* InGaSeTe [P3m1], nanosheet, 1 ML: MACE-MPA-0 (machine-learned potential) (remark: doubtful: it includes the strain energy of another functional's geometry) formation energy -0.47 eV per atom
* alpha-PbO2-type silicon(IV) oxide: MACE-MPA-0 (machine-learned potential) formation energy -2.72 eV per atom; vs measured: SiO2 (cristobalite): formation enthalpy = -909.5 kJ/mol (298 K, marked uncertain)
* CaFCl [P63/mmc], (11-20) face, slab thickness = 9.8 Å: PBE+D3(BJ) ionization energy 6.24 eV
* TiSiC2 [R3m], neutral carbon on the titanium site, 64-atom simulation cell: PBEsol mean outward shift of the defect site's first shell of neighbours -0.359 Å, largest shift of a host atom 0.361 Å